Simulation summary

CsCl-type YTl [Pm-3m], r2SCAN structure / HSE06 + Boltzmann transport with a constant mean free path (remark: the same calculation in r2SCAN missed its lab check) / ordinary Hall coefficient R0 in the weak-field limit at 295 K (negative for electron-like carriers): -2.01 ×10⁻¹⁰ m³/C
cubic diamond (carbon), O_i, with 1 × 10²⁰ cm⁻³ of charge-neutral defects / HSE06 (partly with r²SCAN force constants) + T-matrix and Boltzmann transport (remark: the same calculation in r2SCAN missed its lab check; from a small supercell, whose images affect the defect strongly) / 300 K lattice thermal conductivity with phonon MFPs boundary-limited to 20 nm: 68.2 W/m·K / 300 K lattice thermal conductivity with phonon MFPs boundary-limited to 100 nm: 209 W/m·K / 300 K lattice thermal conductivity with phonon MFPs boundary-limited to 1000 nm: 527 W/m·K
Si0.5Ge0.5(100)-(2×1), with one H on each dimer atom versus amorphous SiO2 with 4.1 OH per nm², initial uptake of tricarbonyl(trimethylenemethane)ruthenium with no inhibitor, p_precursor = 10 Pa / transition-state theory on HSE06-D3(BJ)//r²SCAN+rVV10 (no better than guessing on published processes) (remark: r2SCAN+rVV10 missed its lab check on sticking probabilities; first steps on ideal surfaces, not a film's selectivity; one patch of a glass that a learned potential made; the reference surface relaxed to a lower form; the slab has a lower form; this approach missed its lab check on selectivity; uptake on H-terminated SiGe is rough) / log10 of the uptake rate on H-terminated SiGe over that on SiO2 (150 °C): -9.6
polar orthorhombic (Pca21) ZrO2 with Y on 6.25% of the cation sites and Ta on 6.25% of the cation sites, cell and ions relaxed to zero stress, single Zr28Y2Ta2O64 SQS cell, single-domain state, 1 along the long axis, 3 along P measured from the fluorite phase / r²SCAN+rVV10 (remark: not checked against measurements) / piezoelectric coefficient d33: -2.8 pm/V / piezoelectric coefficient d31: -2.8 pm/V / piezoelectric coefficient d32: -2.9 pm/V / piezoelectric coefficient d15: -2.8 pm/V / piezoelectric coefficient d24: 8.8 pm/V / film piezoelectric modulus d33,f under substrate clamping, along c: -4.65 pm/V